Calculated properties

| Formula | Symmetry | Case | Method | Remark | Result |
|---|---|---|---|---|---|
| R-3m Bi2Te3(0001) on Fm-3m CeO2(111) | - | - | r2SCAN+rVV10 | - | work of separation (WoS) 0.309 J/m^2; shortest film–substrate distance 3.11 Å; dipole-induced potential shift at the interface -0.0755 eV |
| film of Ho₂O₃(110) on MgO(100) | - | - | r2SCAN+rVV10 | - | work of separation (WoS) 0.996 J/m^2; shortest film–substrate distance 2.10 Å; dipole-induced potential shift at the interface -0.298 eV |
| Ge(100) covered by PbZrO₃(001), coincidence cell 2 | - | - | r2SCAN+rVV10 with HSE06 band edges | - | valence band offset (PbZrO₃ relative to Ge) -2.58 eV; conduction band offset (PbZrO₃ relative to Ge) 0.284 eV |
| tetragonal ZrO₂(001) covered by CuGaS₂(110), coincidence cell 2 | - | - | r2SCAN+rVV10 with HSE06 band edges | - | valence band offset (CuGaS₂ relative to ZrO₂) 3.15 eV; conduction band offset (CuGaS₂ relative to ZrO₂) -0.362 eV |
| film of Al(100) on CdSnP₂(110) | - | - | r2SCAN+rVV10 | - | shortest film–substrate distance 2.35 Å; dipole-induced potential shift at the interface -0.246 eV |
| Cc Cu2SnS3(010) on F-43m ZnS(110) | - | - | r2SCAN+rVV10 with HSE06 band edges | - | valence band offset (Cu₂SnS₃ relative to ZnS) 1.51 eV; conduction band offset (Cu₂SnS₃ relative to ZnS) -1.29 eV |
| chalcopyrite BeGeAs₂ | - | - | r2SCAN+rVV10 | - | magnetization M 0.00 μ_B/atom |
| P63/mmc Mg(10-10) on Pnna GeAsSe(001) | - | - | r2SCAN+rVV10 with HSE06 band edges | this method failed a lab check: a barrier's change between two metals on one substrate | φ_Bn 0.990 eV; φ_Bp 1.29 eV |
| film of Mo(110) on CaMg₂Sb₂(0001), coincidence cell 2 | - | - | r2SCAN+rVV10 | this method failed a lab check: work of separation | work of separation (WoS) 1.84 J/m^2 |
| film of Ta(110) on CaGa₂As₂(11-20), coincidence cell 2 | - | - | r2SCAN+rVV10 | this method failed a lab check: work of separation | work of separation (WoS) 2.64 J/m^2 |
| Sr₃V₂O₈(0001) covered by Ba₃As₂O₈(0001) | - | - | r2SCAN+rVV10 with HSE06 band edges | - | valence band offset (Ba₃As₂O₈ relative to Sr₃V₂O₈) -0.405 eV; conduction band offset (Ba₃As₂O₈ relative to Sr₃V₂O₈) 0.632 eV |
| Y-Rh-Cu compound Y₃Rh₂Cu | P-3m1, #164 | (0001) surface plane | RPBE | - | RPBE-calculated oxygen adsorption energy ΔE_O* -2.42 eV |
| AlP–InAlAs (6.25% In) heterointerface, pseudomorphic on GaAs(001) | - | - | HSE06 + spin-orbit coupling | - | conduction band offset (In₀.₀₆₂₅Al₀.₉₃₇₅As relative to AlP) 0.457 eV; valence band offset (AlP relative to In₀.₀₆₂₅Al₀.₉₃₇₅As) -0.420 eV; calculated energy gap of AlP 1.89 eV; calculated energy gap of In₀.₀₆₂₅Al₀.₉₃₇₅As 1.92 eV |
| MgNb₂O₆(010) covered by BaTiF₆(01-12) | - | - | r2SCAN+rVV10 with HSE06 band edges | - | valence band offset (BaTiF₆ relative to MgNb₂O₆) -2.13 eV; conduction band offset (BaTiF₆ relative to MgNb₂O₆) -0.670 eV |
| MoSe₂(0001) covered by Ho₂O₂Se(0001), coincidence cell 2 | - | - | r2SCAN+rVV10 with HSE06 band edges | 4f levels left out | valence band offset (Ho₂O₂Se relative to MoSe₂) 0.584 eV; conduction band offset (Ho₂O₂Se relative to MoSe₂) 2.15 eV |
| GaAs(110) covered by K₂Se(110) | - | - | r2SCAN+rVV10 with HSE06 band edges | - | valence band offset (K₂Se relative to GaAs) -1.71 eV; conduction band offset (K₂Se relative to GaAs) -0.0597 eV |
| monolayer WS₂/ZrTe₂ interface | - | - | r2SCAN+rVV10 with HSE06 band edges | this method failed a lab check: a barrier's change between two contacts, against spectra | φ_Bn 1.17 eV; φ_Bp 0.900 eV |
| a-Si₀.₇Er₀.₃O₁.₈₅/GaN interface | - | - | dielectric-dependent PBE0 | a learned potential made the glass; 4f levels left out | calculated E_g (insulator) 7.90 eV |
| Tl₂PtCl₆(100) covered by Sr₃SiO₅(100) | - | - | r2SCAN+rVV10 with HSE06 band edges | - | valence band offset (Sr₃SiO₅ relative to Tl₂PtCl₆) 1.47 eV; conduction band offset (Sr₃SiO₅ relative to Tl₂PtCl₆) 4.52 eV |
| film of Ti₃SiC₂(0001) on La₂SiO₅(010) | - | - | r2SCAN+rVV10 | - | shortest film–substrate distance 1.95 Å; dipole-induced potential shift at the interface 2.99 eV |
| monolayer ZrSe₃/CoSi₂(110) interface | - | - | r2SCAN+rVV10 with HSE06 band edges | the sheet didn't stay whole; this method failed a lab check: a barrier's change between two contacts, against spectra | φ_Bn 0.0770 eV; φ_Bp 1.15 eV |
| film of TiC(100) on LaP(100) | - | - | r2SCAN+rVV10 | - | shortest film–substrate distance 1.86 Å; dipole-induced potential shift at the interface 1.25 eV |
| a-Zr₀.₈Ga₀.₂O₁.₆₃N₀.₁₈/4H-SiC interface | - | - | dielectric-dependent PBE0 | a learned potential made the glass | calculated E_g (insulator) 4.85 eV |
| monolayer MoSe2 on Mg(10-10) | - | - | r2SCAN+rVV10 with HSE06 band edges | this method failed a lab check: a barrier's change between two contacts, against spectra | φ_Bn 0.494 eV; φ_Bp 1.31 eV |
| Si₂CN₄(100) covered by RbHgF₃(100) | - | - | r2SCAN+rVV10 with HSE06 band edges | - | valence band offset (RbHgF₃ relative to Si₂CN₄) -0.168 eV; conduction band offset (RbHgF₃ relative to Si₂CN₄) -3.71 eV |
| K₀.₅Ag₀.₅TaO₃–La₀.₅Bi₀.₅Ga₀.₇₅Sc₀.₂₅O₃ heterointerface, pseudomorphic on AgNbO₃(001) | - | - | a dielectric-dependent hybrid + spin-orbit coupling | this method failed a lab check: barrier for electrons | conduction band offset (La₀.₅Bi₀.₅Ga₀.₇₅Sc₀.₂₅O₃ relative to K₀.₅Ag₀.₅TaO₃) 0.880 eV |
| Fm-3m Cu(110) on Pnma P2O5(100) | - | - | r2SCAN+rVV10 | - | shortest film–substrate distance 2.26 Å; dipole-induced potential shift at the interface 0.661 eV |
| Pm-3m BaSnO3(110) on I-42d CuGaTe2(110) | - | - | r2SCAN+rVV10 with HSE06 band edges | - | valence band offset (BaSnO₃ relative to CuGaTe₂) -2.78 eV; conduction band offset (BaSnO₃ relative to CuGaTe₂) -1.39 eV |
| film of Co₂MnSi(110) on perovskite CaSnO₃(001), coincidence cell 2 | - | - | r2SCAN+rVV10 | - | shortest film–substrate distance 1.70 Å; dipole-induced potential shift at the interface 0.738 eV |
| CaBiO2I | I4mm | - | DD-r2SCANH with spin-orbit coupling | - | smallest vertical gap relative to the band gap E_g, both from DD-r2SCANH 0.18 eV |
| monolayer PtSe2 on Ni(111) | - | - | r2SCAN+rVV10 with HSE06 band edges | this method failed a lab check: a barrier's change between two contacts, against spectra | φ_Bn 1.12 eV; φ_Bp 0.623 eV |
| film of Mg₂NF(001) on TiO₂(100) (P4₂/mnm) | - | - | r2SCAN+rVV10 | - | work of separation (WoS) 1.20 J/m^2; shortest film–substrate distance 1.79 Å; dipole-induced potential shift at the interface -1.45 eV |